First-principles data

At the harmonic transition-state theory on optB88-vdW//rev-vdW-DF2 level, the loss of one F atom from adsorbed AlHF to the Mo(110) surface, leaving AlH* and F* (remark: the same calculation in rev-vdW-DF2 missed its lab check on barriers) shows a log10 of the forward rate constant in s⁻¹ (200 °C) of 1.6, a log10 of the forward rate constant in s⁻¹ (300 °C) of 3.5, a log10 of the forward rate constant in s⁻¹ (400 °C) of 4.9 and a log10 of the backward rate constant in s⁻¹ (300 °C, per site at unit coverages) of 9.8.